First-principles data

## amorphous InGaZnO4 of low density (4.75 g/cm³), Zn atom (bonded to 3 O at 1.84 to 1.91 Å), defect-free, quenched sample 3
LAK on r2SCAN geometries results
remark: such values missed their lab check; a learned potential made the glass
quadrupole coupling C_Q of ⁶⁷Zn: 52.5 MHz